DFT (r2SCAN) gives V2GaC in P63/mmc a shear modulus G of 133 GPa and a Young's modulus of 322 GPa.

DFT (r2SCAN) gives FeCo2 in P4/mmm a shear modulus G of 113 GPa and a Young's modulus of 286 GPa.